Computed values

Compound; Symmetry; Functional; Bulk modulus [GPa]
Tl₂Mn(H₂P₂O₇)₂·2H₂O; P1̄; r2SCAN+U; 23
Cu2SiS3; Cmc21; DFT-r2SCAN; 88
Sr₂Au₇Zn₁₂ intermetallic; P6̄; DFT-r2SCAN; 85
TiNi8; I4/mmm; DFT-r2SCAN; 214
strontium silver silicide (SrAg₆Si₂); P4/mmm; DFT-r2SCAN; 86
Ba₆P₃N; R3̄; r2SCAN+rVV10; 28
SrPtZn₂ intermetallic; Pnma; DFT-r2SCAN; 79
Sc₂AgSn₄ intermetallic; I4/mmm; DFT-r2SCAN; 69
Sc₃Co₂Ru intermetallic; P4/mmm; DFT-r2SCAN; 112
SiAs; Cmc21; r2SCAN+rVV10; 33
SrNiRh2Ga4; R-3m; DFT-r2SCAN; 91
Ti₃Fe₈In intermetallic; R3m; DFT-r2SCAN; 139
nickel iridium selenide (NiIrSe₄); P2/m; r2SCAN+rVV10; 69
lanthanum yttrium telluride (La₅Y₃Te₈); R3̄m; r2SCAN+rVV10; 63
Ba3AgUS6; R-3c; r2SCAN+rVV10; 50
Mg3Rh3Ga2B; P-62m; DFT-r2SCAN; 129